Simulation summary

Compound	Case	Theory	Remark	Result
thiophene adsorbed on amorphous Si3N4 with 4.3 NH2 and 4.3 NH per nm²	coverage 0.86 per nm², intact	RPBE-D3//r²SCAN+rVV10	not checked against measurements; one small patch, and a learned potential made the glass; the surface is metastable, as it has a lower form	electronic adsorption energy ΔE_ads, exothermic negative -0.58 eV
SOCl₂/m-HfO₂(-111) adsorption system, fluorinated surface with 18.3 fluorine atoms/nm²	coverage 0.76 per nm², intact	RPBE-D3//r²SCAN+rVV10	not checked against measurements; the surface is metastable, as it has a lower form; a bond of the surface opens	electronic adsorption energy ΔE_ads, exothermic negative -0.30 eV
H on Cl-saturated Si(100)-2×1 (one Cl per dimer atom)	coverage 0.85 per nm²	RPBE-D3//r²SCAN+rVV10	not checked against measurements; a bond of the surface opens	electronic adsorption energy ΔE_ads, exothermic negative -1.24 eV; E_ads (vs. ½ H₂) 1.05 eV
HCOOH adsorbed on amorphous SiO2 with 2.1 OSiMe3 and 2.1 OH per nm²	coverage 0.69 per nm², intact	RPBE-D3//r²SCAN+rVV10	not checked against measurements; distant slab atoms move, so it may depend on the cell's size; one small patch, and a learned potential made the glass; the surface is metastable, as it has a lower form; at best metastable, as a reacted form is lower in r2SCAN+rVV10	electronic adsorption energy ΔE_ads, exothermic negative -0.50 eV
TiI₄/Mo(110), clean surface	coverage 0.89 per nm², intact	vdW-DF2	the same calculation in r2SCAN+rVV10 missed its lab check; partly dissociated, with a bond stretched by over 18%; at best metastable, as a reacted form is lower in r2SCAN+rVV10	electronic adsorption energy ΔE_ads, exothermic negative -3.60 eV
TaCl5 adsorbed on Ru(0001), with a quarter layer of O in hcp hollows (2×2)	coverage 0.99 per nm², intact	rev-vdW-DF2	not checked against measurements	electronic adsorption energy ΔE_ads, exothermic negative -2.67 eV
CH₃NH₂* on Co/Si-terminated CoSi(100)	-	optB88-vdW//rev-vdW-DF2	the same calculation in rev-vdW-DF2 missed its lab check	adsorbate binding energy (negative = attractive) -1.45 eV; ΔE_f (vs. CH₄(g), NH₃(g), H₂(g)) -0.42 eV
HCOOH adsorbed on hydroxylated monoclinic ZrO2(-111), with 4.5 bridging OH per nm²	coverage 0.75 per nm², intact	r²SCAN+rVV10	not checked against measurements; at best metastable, as a reacted form is lower in r2SCAN+rVV10; a bond of the surface opens	electronic adsorption energy ΔE_ads, exothermic negative -1.18 eV
H atom adsorbed on bare RuAl(110)	coverage 1.00 per nm²	rev-vdW-DF2	the same calculation in r2SCAN+rVV10 missed its lab check	electronic adsorption energy ΔE_ads, exothermic negative -3.08 eV; E_ads (vs. ½ H₂) -0.65 eV
ClF₃ on Si₀.₅Ge₀.₅(100)-(2×1):H, one H on every dimer atom	coverage 0.82 per nm², intact	RPBE-D3//r²SCAN+rVV10	not checked against measurements; one random arrangement of the alloy; at best metastable, as a reacted form is lower in r2SCAN+rVV10	electronic adsorption energy ΔE_ads, exothermic negative -0.54 eV
RhCp(CO)2 adsorbed on Rh(111) precovered with 3.8 NH per nm²	1.57 nm² cell	rev-vdW-DF2	this method missed its lab check on clean surfaces	adsorbate binding energy (negative = attractive) -2.87 eV
N₂O adsorbed on H-terminated Ge(100)-(2×1) with one H per dimer atom	coverage 0.78 per nm², intact	ωB97M-V//r²SCAN+rVV10	not checked against measurements	electronic adsorption energy ΔE_ads, exothermic negative -0.23 eV
CoCp(CO)2 adsorbed on fluorinated wurtzite ZnO(10-10), with 11.9 F per nm²	coverage 0.75 per nm², intact	rev-vdW-DF2//r²SCAN+rVV10	not checked against measurements; the surface is metastable, as it has a lower form; a bond of the surface opens	electronic adsorption energy ΔE_ads, exothermic negative -1.13 eV
adsorbed atomic nitrogen on the pristine α-MoO₃(010) surface	coverage 0.77 per nm²	RPBE-D3//r²SCAN+rVV10	not checked against measurements; at best metastable, as a reacted form is lower in r2SCAN+rVV10; a bond of the surface opens	electronic adsorption energy ΔE_ads, exothermic negative -2.24 eV; E_ads (vs. ½ N₂) 2.82 eV
GaEt3 adsorbed on hydroxylated β-Ga2O3(010), with 5.8 terminal OH and 5.8 bridging OH per nm²	coverage 0.73 per nm², intact	ωB97M-V//r²SCAN+rVV10	not checked against measurements	electronic adsorption energy ΔE_ads, exothermic negative -1.32 eV
SiH2(NEt2)2 adsorbed on 4H-SiC(0001), with one OH on each top Si atom	coverage 0.56 per nm², intact	RPBE-D3//r²SCAN+rVV10	not checked against measurements; an idealized termination	electronic adsorption energy ΔE_ads, exothermic negative -0.63 eV